Simulation summary

Task: estimate the r2SCAN-D4/SMD//B3LYP-D4 with no outer waters result for the aqueous conversion of [Zn(C5H5N)(H2O)5]²⁺ (octahedral, singlet, ligand bound by 1 ring N) to [Zn(C5H5N)(H2O)4]²⁺ (trigonal bipyramidal, singlet, ligand bound by 1 ring N) (balanced by liquid water; ligand, in any protonation state: pyridine) (remark: not checked against measurements).
Answer: change in standard Gibbs free energy at 25 °C 8.6 kJ mol⁻¹

Q: What does ωB97M-V/SMD//B3LYP-D4 with 12 explicit outer waters and a learned potential's vibrations give for the aqueous conversion of [In(C6H15NO3)(H2O)3]³⁺ (capped trigonal prismatic, singlet, ligand bound by 3 alcohol OH and 1 amine N, protonated at coordinated alcohol O ×3) to [In(C6H15NO3)(H2O)5]³⁺ (octahedral, singlet, ligand bound by 1 alcohol O, protonated at alcohol O ×2 and amine N) (balanced by liquid water; ligand, in any protonation state: triethanolamine) (remark: not checked against measurements; unsure by about 10 kJ/mol)?
A: The change in standard Gibbs free energy at 25 °C is 0.0 kJ mol⁻¹.

Task: estimate the LC-ωPBE-D3(BJ)/SMD//B3LYP-D4 with no outer waters result for the aqueous conversion of [Si(C6H5O3)(OH)4]⁻ (trigonal bipyramidal, singlet, ligand bound by 1 phenolic O) to [SiO(C6H5O3)(OH)2]⁻ (tetrahedral, singlet, ligand bound by 1 phenolic O) (balanced by liquid water; ligand, in any protonation state: maltolate) (remark: not checked against measurements).
Answer: change in standard Gibbs free energy at 25 °C 1.0 kJ mol⁻¹

Task: estimate the LC-ωPBE-D3(BJ)/SMD//B3LYP-D4 with no outer waters result for the aqueous conversion of [Zn(HO2)(OH)(H2O)3] (distorted trigonal bipyramidal, singlet, ligand bound by 1 O, protonated at O) to [Zn(H2O2)(OH)2(H2O)] (tetrahedral, singlet, ligand bound by 1 OH, protonated at O and coordinated O) (balanced by liquid water; ligand, in any protonation state: peroxide) (remark: not checked against measurements).
Answer: change in standard Gibbs free energy at 25 °C -3.1 kJ mol⁻¹

Q: What does LC-ωPBE-D3(BJ)/SMD//B3LYP-D4 with no outer waters give for the aqueous conversion of [Mn(OH)(H2O)5]⁺ (octahedral, sextet) to [Mn(OH)(H2O)4]⁺ (trigonal bipyramidal, sextet) (stoichiometry completed with H₂O(l)) (remark: not checked against measurements)?
A: The change in standard Gibbs free energy at 25 °C is 1.0 kJ mol⁻¹.

Task: estimate the r2SCAN-D4/SMD//B3LYP-D4 with no outer waters result for the aqueous conversion of [Pb(C2H6O7P2)(H2O)3] (roughly square pyramidal, singlet, ligand bound by 2 phosphoryl O, protonated at alcohol O and phosphoryl O ×2) to [Pb(C2H6O7P2)(H2O)2] (seesaw, singlet, ligand bound by 2 phosphoryl O, protonated at alcohol O and phosphoryl O ×2) (balanced by liquid water; ligand, in any protonation state: 1-hydroxyethane-1,1-diphosphonate) (remark: not checked against measurements).
Answer: change in standard Gibbs free energy at 25 °C -1.7 kJ mol⁻¹

Q: What does ωB97M-V/SMD//B3LYP-D4 with no outer waters give for the conversion of singlet octahedral [SiF4(H2O)2] to singlet trigonal bipyramidal [SiF4(H2O)] in aqueous solution (stoichiometry completed with H₂O(l)) (remark: not checked against measurements)?
A: The change in standard Gibbs free energy at 25 °C is 9.5 kJ mol⁻¹.

Q: What does PBE0-D3(BJ)/SMD//B3LYP-D4 with no outer waters give for the aqueous conversion of [Al(HCO3)(OH)(H2O)4]⁺ (octahedral, singlet, ligand bound by 1 O, protonated at O) to [Al(HCO3)(OH)(H2O)3]⁺ (trigonal bipyramidal, singlet, ligand bound by 1 O, protonated at O) (balanced by liquid water; ligand, in any protonation state: carbonate) (remark: not checked against measurements)?
A: The change in standard Gibbs free energy at 25 °C is 13.4 kJ mol⁻¹.

Q: What does ωB97M-V/SMD//B3LYP-D4 with no outer waters give for the aqueous conversion of [Ta(C2H4O2)(OH)3(H2O)] (distorted octahedral, singlet, ligand bound by 2 alcohol O) to [Ta(C2H5O2)(OH)4(H2O)] (octahedral, singlet, ligand bound by 1 alcohol O, protonated at alcohol O) (balanced by liquid water; ligand, in any protonation state: ethylene glycol) (remark: not checked against measurements)?
A: The change in standard Gibbs free energy at 25 °C is 14.6 kJ mol⁻¹.

Task: estimate the LC-ωPBE-D3(BJ)/SMD//B3LYP-D4 with no outer waters result for the aqueous conversion of [Zn(NO3)2(H2O)4] (octahedral, singlet, ligand bound by 2 O) to [Zn(NO3)2(H2O)3] (octahedral, singlet, ligand bound by 3 O) (balanced by liquid water; ligand, in any protonation state: nitrate) (remark: not checked against measurements).
Answer: change in standard Gibbs free energy at 25 °C -3.4 kJ mol⁻¹

Task: estimate the LC-ωPBE-D3(BJ)/SMD//B3LYP-D4 with no outer waters result for the aqueous conversion of [Fe(C4H5O4)(OH)(H2O)4]⁺ (octahedral, sextet, ligand bound by 1 carboxyl O, protonated at carboxyl O) to [Fe(C4H5O4)(OH)(H2O)3]⁺ (octahedral, sextet, ligand bound by 2 carboxyl O, protonated at carboxyl O) (balanced by liquid water; ligand, in any protonation state: succinate) (remark: not checked against measurements).
Answer: change in standard Gibbs free energy at 25 °C 1.1 kJ mol⁻¹

Q: What does PBE0-D3(BJ)/SMD//B3LYP-D4 with no outer waters give for the aqueous conversion of [Ni(C6H15NO3)(H2O)2]²⁺ (octahedral, triplet, ligand bound by 3 alcohol OH and 1 amine N, protonated at coordinated alcohol O ×3) to [Ni(C6H15NO3)(H2O)4]²⁺ (octahedral, triplet, ligand bound by 1 alcohol OH and 1 amine N, protonated at alcohol O ×2 and coordinated alcohol O) (balanced by liquid water; ligand, in any protonation state: triethanolamine) (remark: not checked against measurements)?
A: The change in standard Gibbs free energy at 25 °C is 34.1 kJ mol⁻¹.

Task: estimate the r2SCAN-D4/SMD//B3LYP-D4 with no outer waters result for the aqueous conversion of [Ce(HO2)2(H2O)5]⁺ (distorted tricapped trigonal prismatic, doublet, ligand bound by 2 O and 2 OH, protonated at coordinated O ×2) to [Ce(HO2)2(H2O)4]⁺ (square antiprismatic, doublet, ligand bound by 2 O and 2 OH, protonated at coordinated O ×2) (balanced by liquid water; ligand, in any protonation state: peroxide) (remark: not checked against measurements; Ce's f orbital was held fixed, which can move it by several kJ/mol).
Answer: change in standard Gibbs free energy at 25 °C -10.0 kJ mol⁻¹

Task: estimate the ωB97M-V/SMD//B3LYP-D4 with no outer waters result for the aqueous conversion of [Ti(C4H4O6)(OH)2(H2O)2] (distorted octahedral, singlet, ligand bound by 1 alcohol O and 1 carboxyl O, protonated at alcohol O and carboxyl O) to [Ti(C4H3O6)(OH)(H2O)2] (octahedral, singlet, ligand bound by 1 alcohol O and 2 carboxyl O, protonated at alcohol O) (balanced by liquid water; ligand, in any protonation state: L-tartrate) (remark: not checked against measurements).
Answer: change in standard Gibbs free energy at 25 °C 3.5 kJ mol⁻¹

Task: estimate the ωB97M-V/SMD//B3LYP-D4 with 12 explicit outer waters and a learned potential's vibrations result for the aqueous conversion of [Cu(C3H2O4)(H2O)2]⁻ (T-shaped, singlet, ligand bound by 1 carboxyl O) to [Cu(C3H2O4)(H2O)3]⁻ (tetrahedral, singlet, ligand bound by 1 carboxyl O) (balanced by liquid water; ligand, in any protonation state: malonate) (remark: not checked against measurements; unsure by about 10 kJ/mol).
Answer: change in standard Gibbs free energy at 25 °C 6.0 kJ mol⁻¹

Task: estimate the LC-ωPBE-D3(BJ)/SMD//B3LYP-D4 with no outer waters result for the aqueous conversion of [Ce(C3H3O4)(OH)(H2O)6]²⁺ (square antiprismatic, singlet, ligand bound by 1 carboxyl O, protonated at carboxyl O) to [Ce(C3H3O4)(OH)(H2O)5]²⁺ (pentagonal bipyramidal, singlet, ligand bound by 1 carboxyl O, protonated at carboxyl O) (balanced by liquid water; ligand, in any protonation state: malonate) (remark: not checked against measurements).
Answer: change in standard Gibbs free energy at 25 °C 6.4 kJ mol⁻¹

Q: What does PBE0-D3(BJ)/SMD//B3LYP-D4 with no outer waters give for the aqueous conversion of [Sc(C2H5O7P2)(OH)(H2O)3]⁻ (distorted octahedral, singlet, ligand bound by 2 phosphoryl O, protonated at alcohol O and phosphoryl O) to [Sc(C2H4O7P2)(H2O)4]⁻ (octahedral, singlet, ligand bound by 2 phosphoryl O, protonated at alcohol O) (balanced by liquid water; ligand, in any protonation state: 1-hydroxyethane-1,1-diphosphonate) (remark: not checked against measurements)?
A: The change in standard Gibbs free energy at 25 °C is 11.5 kJ mol⁻¹.

Q: What does LC-ωPBE-D3(BJ)/SMD//B3LYP-D4 with no outer waters give for the aqueous conversion of [Ni(C6H5O7)(H2O)3]⁻ (octahedral, triplet, ligand bound by 1 alcohol OH and 2 carboxyl O, protonated at coordinated alcohol O) to [Ni(C6H5O7)(H2O)4]⁻ (octahedral, triplet, ligand bound by 1 alcohol OH and 1 carboxyl O, protonated at coordinated alcohol O) (balanced by liquid water; ligand, in any protonation state: citrate) (remark: not checked against measurements)?
A: The change in standard Gibbs free energy at 25 °C is 34.1 kJ mol⁻¹.

Task: estimate the LC-ωPBE-D3(BJ)/SMD//B3LYP-D4 with no outer waters result for the aqueous conversion of [Cd(C3H3N2)(H2O)5]⁺ (octahedral, singlet, ligand bound by 1 ring N) to [Cd(C3H3N2)(H2O)4]⁺ (trigonal bipyramidal, singlet, ligand bound by 1 ring N) (balanced by liquid water; ligand, in any protonation state: pyrazole) (remark: not checked against measurements).
Answer: change in standard Gibbs free energy at 25 °C 0.6 kJ mol⁻¹

Task: estimate the PBE0-D3(BJ)/SMD//B3LYP-D4 with no outer waters result for the aqueous conversion of [MoO2(C6H5O2)(OH)(H2O)] (distorted octahedral, singlet, ligand bound by 1 phenolic O and 1 phenolic OH, protonated at coordinated phenolic O) to [MoO2(C6H5O2)(OH)] (trigonal bipyramidal, singlet, ligand bound by 1 phenolic O and 1 phenolic OH, protonated at coordinated phenolic O) (balanced by liquid water; ligand, in any protonation state: catecholate) (remark: not checked against measurements).
Answer: change in standard Gibbs free energy at 25 °C 0.0 kJ mol⁻¹

Task: estimate the ωB97M-V/SMD//B3LYP-D4 with 12 explicit outer waters and a learned potential's vibrations result for the aqueous conversion of [TeCl2(OH)2(H2O)] (square pyramidal, singlet) to [TeCl2(OH)2] (seesaw, singlet) (balanced by liquid water) (remark: not checked against measurements; unsure by about 10 kJ/mol).
Answer: change in standard Gibbs free energy at 25 °C 7.0 kJ mol⁻¹

Q: What does r2SCAN-D4/SMD//B3LYP-D4 with no outer waters give for the aqueous conversion of [Cu(C3H10N2)(H2O)3]²⁺ (square pyramidal, doublet, ligand bound by 2 amine N) to [Cu(C3H10N2)(H2O)2]²⁺ (square planar, doublet, ligand bound by 2 amine N) (balanced by liquid water; ligand, in any protonation state: 1,3-diaminopropane) (remark: not checked against measurements; a structure keeps a stray imaginary mode)?
A: The change in standard Gibbs free energy at 25 °C is 12.3 kJ mol⁻¹.

Task: estimate the PBE0-D3(BJ)/SMD//B3LYP-D4 with no outer waters result for the aqueous conversion of [Sn(NH3)2(H2O)2]²⁺ (distorted seesaw, singlet) to [Sn(NH3)2(H2O)]²⁺ (trigonal pyramidal, singlet) (stoichiometry completed with H₂O(l)) (remark: not checked against measurements).
Answer: change in standard Gibbs free energy at 25 °C 7.8 kJ mol⁻¹

Task: estimate the LC-ωPBE-D3(BJ)/SMD//B3LYP-D4 with no outer waters result for the aqueous conversion of [Co(SO4)2(H2O)4]²⁻ (octahedral, quartet, ligand bound by 2 sulfuryl O) to [Co(SO4)2(H2O)3]²⁻ (octahedral, quartet, ligand bound by 3 sulfuryl O) (balanced by liquid water; ligand, in any protonation state: sulfate) (remark: not checked against measurements).
Answer: change in standard Gibbs free energy at 25 °C -0.5 kJ mol⁻¹

Q: What does r2SCAN-D4/SMD//B3LYP-D4 with no outer waters give for the aqueous conversion of [Mg(C2H4O7P2)(H2O)4]²⁻ (octahedral, singlet, ligand bound by 2 phosphoryl O, protonated at alcohol O) to [Mg(C2H5O7P2)(OH)(H2O)]²⁻ (tetrahedral, singlet, ligand bound by 2 phosphoryl O, protonated at alcohol O and phosphoryl O) (balanced by liquid water; ligand, in any protonation state: 1-hydroxyethane-1,1-diphosphonate) (remark: not checked against measurements)?
A: The change in standard Gibbs free energy at 25 °C is 31.7 kJ mol⁻¹.

Task: estimate the r2SCAN-D4/SMD//B3LYP-D4 with no outer waters result for the aqueous conversion of [Cu(C2H4NO2)(H2O)] (distorted T-shaped, singlet, ligand bound by 1 amine N and 1 carboxyl O) to [Cu(C2H4NO2)(H2O)3] (seesaw, singlet, ligand bound by 1 amine N) (balanced by liquid water; ligand, in any protonation state: glycinate) (remark: not checked against measurements).
Answer: change in standard Gibbs free energy at 25 °C 19.6 kJ mol⁻¹

Task: estimate the LC-ωPBE-D3(BJ)/SMD//B3LYP-D4 with no outer waters result for the aqueous conversion of [TiO(CHO2)(OH)(H2O)3] (distorted octahedral, singlet, ligand bound by 1 carboxyl O) to [Ti(CH2O2)(OH)4] (trigonal bipyramidal, singlet, ligand bound by 1 carboxyl O, protonated at carboxyl O) (balanced by liquid water; ligand, in any protonation state: formate) (remark: not checked against measurements).
Answer: change in standard Gibbs free energy at 25 °C 2.6 kJ mol⁻¹

Task: estimate the r2SCAN-D4/SMD//B3LYP-D4 with no outer waters result for the aqueous conversion of [Sn(HPO4)(OH)2]²⁻ (trigonal pyramidal, singlet, ligand bound by 1 phosphoryl O, protonated at phosphoryl O) to [Sn(PO4)(OH)]²⁻ (trigonal pyramidal, singlet, ligand bound by 2 phosphoryl O) (balanced by liquid water; ligand, in any protonation state: phosphate) (remark: not checked against measurements).
Answer: change in standard Gibbs free energy at 25 °C 11.6 kJ mol⁻¹

Task: estimate the r2SCAN-D4/SMD//B3LYP-D4 with no outer waters result for the aqueous conversion of [MnCl3(H2O)3] (octahedral, quintet) to [MnCl3(H2O)2] (square pyramidal, quintet) (stoichiometry completed with H₂O(l)) (remark: not checked against measurements).
Answer: change in standard Gibbs free energy at 25 °C 10.1 kJ mol⁻¹

Task: estimate the ωB97M-V/SMD//B3LYP-D4 with no outer waters result for the aqueous conversion of [La(C6H5O7)(H2O)6] (tricapped trigonal prismatic, singlet, ligand bound by 3 carboxyl O, protonated at alcohol O) to [La(C6H5O7)(H2O)5] (dodecahedral, singlet, ligand bound by 1 alcohol OH and 2 carboxyl O, protonated at coordinated alcohol O) (balanced by liquid water; ligand, in any protonation state: citrate) (remark: not checked against measurements).
Answer: change in standard Gibbs free energy at 25 °C -8.1 kJ mol⁻¹

Q: What does r2SCAN-D4/SMD//B3LYP-D4 with no outer waters give for the aqueous conversion of [Ru(C2H7NO)2(H2O)2]³⁺ (octahedral, doublet, ligand bound by 2 alcohol OH and 2 amine N, protonated at coordinated alcohol O ×2) to [Ru(C2H6NO)(C2H8NO)(H2O)3]³⁺ (octahedral, doublet, ligand bound by 1 alcohol O, 1 alcohol OH and 1 amine N, protonated at amine N and coordinated alcohol O) (balanced by liquid water; ligand, in any protonation state: ethanolamine) (remark: not checked against measurements)?
A: The change in standard Gibbs free energy at 25 °C is 4.2 kJ mol⁻¹.

Q: What does ωB97M-V/SMD//B3LYP-D4 with no outer waters give for the aqueous conversion of [MnCl3(H2O)2]⁻ (trigonal bipyramidal, sextet) to [MnCl3(H2O)3]⁻ (octahedral, sextet) (balanced by liquid water) (remark: not checked against measurements)?
A: The change in standard Gibbs free energy at 25 °C is 13.1 kJ mol⁻¹.